Computed values

crystal, system, functional, remark, G(reactant complex) − G(separated reactants) at 25 °C [kJ mol⁻¹], "Gibbs energy of activation for TS1 measured from the separated reactants (Si-F formation and H transfer, 25 °C) [kJ mol⁻¹]", Gibbs free energy at 25 °C of adduct intermediate Int1 referenced to the infinitely separated reactants [kJ mol⁻¹], free energy of the hydrogen-transfer transition state TS2 with respect to the isolated reactants at 25 °C [kJ mol⁻¹], "ΔG of the second intermediate vs. separated reactants (adduct, 25 °C) [kJ mol⁻¹]", Gibbs free energy change from the isolated reactants to transition state 3 (silicon–oxygen bond scission) at 25 °C [kJ mol⁻¹]
aqueous cleavage of the Si-O bond of Si(OPO(OH)2)(OSiH3)2-OSiH3 (a cluster model of SiO2) by HF, "microsolvated by 3 extra waters, 1 mol/L etchant, associative route", r2SCAN-D4/SMD//B3LYP-D4, this method missed its lab check, -10.6, 19.9, -3.1, 7.9, 11.6, 19.4